Computed values

Q: What does SevenNet-l3i5 (machine-learned potential) give for BaCaHf2O6 in P4/mmm?
A: The bulk modulus K is 162 GPa.